First-principles data

At the GGA-PBEsol level, a (101̄1)-oriented surface of Ca-Zn-Bi compound CaZn₂Bi₂ (No. 164) (3.5-Å-thick slab) shows a calculated Eg of 0.40 eV.